* CaSr5Te6 (space group #12): r²SCAN+rVV10 G 23.8 GPa, modulus of elasticity 58.9 GPa, Poisson's ratio 0.24, ρ_calc 4.76 g/cc, bulk modulus 37.4 GPa, Ranganathan–Ostoja-Starzewski anisotropy index 0.92
* α-Cr2SrO4: r²SCAN+U G 63.0 GPa, modulus of elasticity 164 GPa, Poisson's ratio 0.30, ρ_calc 4.83 g/cc, bulk modulus 134 GPa, Ranganathan–Ostoja-Starzewski anisotropy index 1.5
* GaCd2AgSe4 (space group #121): r²SCAN+rVV10 G 15.7 GPa, modulus of elasticity 43.1 GPa, Poisson's ratio 0.37, ρ_calc 5.65 g/cc, bulk modulus 56.9 GPa, Ranganathan–Ostoja-Starzewski anisotropy index 1.1 [experimental value: GaCd2AgSe4 (orthorhombic wurtzite superstructure): density = 5.763 g/cm³ (calculated from lattice parameters)]
* ZnPt4Nb5 (space group #123): DFT (r2SCAN) G 115 GPa, modulus of elasticity 295 GPa, Poisson's ratio 0.28, ρ_calc 13.5 g/cc, bulk modulus 224 GPa, Ranganathan–Ostoja-Starzewski anisotropy index 1.0
* Ni3SnP4O16 (space group #6): r²SCAN+U G 54.2 GPa, modulus of elasticity 127 GPa, Poisson's ratio 0.17, ρ_calc 4.21 g/cc, bulk modulus 63.6 GPa, Ranganathan–Ostoja-Starzewski anisotropy index 0.19
* BiYO4 (space group #13): DFT (r2SCAN) G 42.6 GPa, modulus of elasticity 116 GPa, Poisson's ratio 0.36, ρ_calc 7.62 g/cc, bulk modulus 124 GPa, Ranganathan–Ostoja-Starzewski anisotropy index 3.4
* PdZr4Ge (space group #124): DFT (r2SCAN) G 50.0 GPa, modulus of elasticity 133 GPa, Poisson's ratio 0.33, ρ_calc 7.46 g/cc, bulk modulus 127 GPa, Ranganathan–Ostoja-Starzewski anisotropy index 0.32
* SrYZn4 (space group P6/mmm): DFT (r2SCAN) G 28.4 GPa, modulus of elasticity 72.2 GPa, Poisson's ratio 0.27, ρ_calc 5.42 g/cc, bulk modulus 51.2 GPa, Ranganathan–Ostoja-Starzewski anisotropy index 0.88